Si (001) covered by V3Si | r2SCAN with HSE06 band edges | n-type Schottky barrier 0.455 eV | p-type Schottky barrier 0.664 eV
amorphous La0.7Sr0.3O1.35 on GaN | r2SCAN with hybrid band edges (remark: a learned potential made the glass; this method failed a lab check: barrier for electrons) | electron tunneling barrier 1.57 eV
TiAl (001) (P4/mmm)/HgF2 (111) (Fm-3m) stack | r2SCAN+rVV10 with HSE06 band edges (remark: this method failed a lab check: a barrier's change between two metals on one substrate) | n-type Schottky barrier -0.0418 eV | p-type Schottky barrier 2.53 eV
ZrTe (10-10) (P-6m2)/MgO (100) (Fm-3m) stack | r2SCAN+rVV10 with HSE06 band edges (remark: this method failed a lab check: a barrier's change between two metals on one substrate) | n-type Schottky barrier 4.62 eV | p-type Schottky barrier 2.07 eV
In (001) (I4/mmm)/BeSe (100) (F-43m) stack | r2SCAN+rVV10 with HSE06 band edges (remark: this method failed a lab check: a barrier's change between two metals on one substrate) | n-type Schottky barrier 1.94 eV | p-type Schottky barrier 1.40 eV
monolayer antimonene on NbSe2 | r2SCAN+rVV10 with HSE06 band edges (remark: this method failed a lab check: a barrier's change between two contacts, against spectra) | n-type Schottky barrier 1.45 eV | p-type Schottky barrier 0.0152 eV
PdCu3 (111) (Pm-3m)/B6O (0001) (R-3m) stack, fit 3 | r2SCAN+rVV10 with HSE06 band edges (remark: this method failed a lab check: a barrier's change between two metals on one substrate) | n-type Schottky barrier 0.528 eV | p-type Schottky barrier 2.28 eV
monolayer Sb2Te3/Re (0001) | r2SCAN+rVV10 with HSE06 band edges (remark: this method failed a lab check: a barrier's change between two contacts, against spectra) | n-type Schottky barrier -0.331 eV | p-type Schottky barrier 1.06 eV
InGaAs2 (001) covered by PdCoO2 | r2SCAN with HSE06 band edges (remark: this method failed a lab check: a barrier's change between two contacts on one III–V crystal; this method failed a lab check: a barrier's change between two nitrides or other such compounds on Si or Ge) | n-type Schottky barrier -0.486 eV | p-type Schottky barrier 1.00 eV
WC (11-20) (P-6m2)/ZnO (11-20) (P63mc) stack | r2SCAN+rVV10 with HSE06 band edges (remark: this method failed a lab check: a barrier's change between two metals on one substrate) | n-type Schottky barrier 0.746 eV | p-type Schottky barrier 1.78 eV
TaN on InAs(110) | r2SCAN with HSE06 band edges (remark: this method failed a lab check: a barrier's change between two contacts on one III–V crystal; this method failed a lab check: a barrier's change between two nitrides or other such compounds on Si or Ge) | n-type Schottky barrier -0.382 eV | p-type Schottky barrier 0.631 eV
Ru(0001) on MgGa2O4(001) (spinel structure) | r2SCAN+rVV10 with HSE06 band edges | n-type Schottky barrier 1.45 eV
Y on InGaP2(110) | r2SCAN with HSE06 band edges (remark: this method failed a lab check: a barrier's change between two contacts on one III–V crystal; this method failed a lab check: a barrier's change between two nitrides or other such compounds on Si or Ge) | n-type Schottky barrier 0.741 eV | p-type Schottky barrier 0.993 eV
Nb on InP(001) | r2SCAN with HSE06 band edges (remark: this method failed a lab check: a barrier's change between two contacts on one III–V crystal; this method failed a lab check: a barrier's change between two nitrides or other such compounds on Si or Ge) | n-type Schottky barrier 0.343 eV | p-type Schottky barrier 0.993 eV
MoN on ZnTe(001) | r2SCAN with HSE06 band edges (remark: this method failed a lab check: a barrier's change between two contacts on one III–V crystal; this method failed a lab check: a barrier's change between two nitrides or other such compounds on Si or Ge) | n-type Schottky barrier 1.30 eV | p-type Schottky barrier 0.660 eV
TiN (100) (Fm-3m)/CaMg2N2 (0001) (P-3m1) stack | r2SCAN+rVV10 with HSE06 band edges (remark: this method failed a lab check: a barrier's change between two metals on one substrate) | n-type Schottky barrier 1.28 eV | p-type Schottky barrier 2.03 eV
Fm-3m Ir(100) on P4/nmm LiOH(001) | r2SCAN+rVV10 with HSE06 band edges (remark: this method failed a lab check: a barrier's change between two metals on one substrate) | n-type Schottky barrier 2.84 eV | p-type Schottky barrier 3.35 eV
Al (100) (Fm-3m)/BaTe (100) (Fm-3m) stack | r2SCAN+rVV10 with HSE06 band edges (remark: this method failed a lab check: a barrier's change between two metals on one substrate) | n-type Schottky barrier 0.674 eV | p-type Schottky barrier 1.37 eV
Au (111) (Fm-3m)/SnSe (100) (Pnma) stack | r2SCAN+rVV10 with HSE06 band edges (remark: this method failed a lab check: a barrier's change between two metals on one substrate) | n-type Schottky barrier 0.618 eV | p-type Schottky barrier 0.365 eV
In (001) (I4/mmm)/AsS2 (100) (P21) stack | r2SCAN+rVV10 with HSE06 band edges (remark: this method failed a lab check: a barrier's change between two metals on one substrate) | n-type Schottky barrier 0.483 eV | p-type Schottky barrier 1.57 eV
Ti3AlN (100) (Pm-3m)/KMgF3 (100) (Pm-3m) stack | r2SCAN+rVV10 with HSE06 band edges (remark: this method failed a lab check: a barrier's change between two metals on one substrate) | n-type Schottky barrier 2.32 eV | p-type Schottky barrier 7.47 eV
Pnma Co2Si(100) on Ia-3 In2O3(100) | r2SCAN+rVV10 with HSE06 band edges (remark: this method failed a lab check: a barrier's change between two metals on one substrate) | n-type Schottky barrier -0.165 eV | p-type Schottky barrier 2.77 eV
Ti (0001) (P63/mmc)/Bi2TeO6 (111) (Cmce) stack | r2SCAN+rVV10 with HSE06 band edges (remark: this method failed a lab check: a barrier's change between two metals on one substrate) | n-type Schottky barrier 0.0765 eV | p-type Schottky barrier 2.89 eV
W (110) (Im-3m)/CaO (100) (Fm-3m) stack, fit 2 | r2SCAN+rVV10 with HSE06 band edges (remark: this method failed a lab check: a barrier's change between two metals on one substrate) | n-type Schottky barrier 1.84 eV | p-type Schottky barrier 3.47 eV